DFT results

clean GaSb(110), reaction NH3(g) → NH2* + H* (dissociative adsorption; NH2 goes to the Ga atom and H to the Sb atom) at two bonded surface atoms (bare Ga and bare Sb), 1.58 nm² cell | r2SCAN+rVV10 | N-Ga distance at the transition state (a bond that the reaction forms): 1.90 Å | H-Sb distance at the transition state (a bond that the reaction forms): 1.89 Å | N-H distance at the transition state (a bond that the reaction breaks): 1.59 Å | lower bound on the transition state's imaginary frequency: 906 cm-1